- 2H-SnS2, temperature: 600, doping: 20: DFT-r2SCAN PF(best axis)/PF(polycrystal) for electron doping 1.41
- SrMgAsH [P3m1], temperature: 600, doping: 20: DFT-r2SCAN PF(best axis)/PF(polycrystal) for electron doping 1.35